Calculated properties

otherwise H-terminated Si(110), band of the bend of SiH bonded to three Si (mixed with the twist of SiH2 bonded to C and Si; 5 modes per cell) at the reacting site before the step SiH2CH3* → SiH* + CH4(g) (at two bonded surface atoms (Si-SiH2CH3 and Si-H)), A$_{cell}$ = 1.3 nm² by rev-vdW-DF2 -> intensity-weighted mean harmonic frequency 605 1/cm
amorphous SiO$_{2}$ with 4.1 OH/nm², band of the skeletal bend at CH bonded to two C and Hf (the lower in wavenumber of 2 such; 2 modes per cell) at the reacting site before the step O-H* + O-Hf(C5H5)(NMe2)2* → (O)2Hf(C5H5)(NMe2)* + HNMe2 (earlier: HfCp(NMe2)3 binds at O-H and loses NMe2 as HNMe2), A$_{cell}$ = 1.5 nm² by DFT (PBEsol) (remark: such values missed their lab check in r2SCAN+rVV10; one small patch, and a learned potential made the glass) -> intensity-weighted mean harmonic frequency 613 1/cm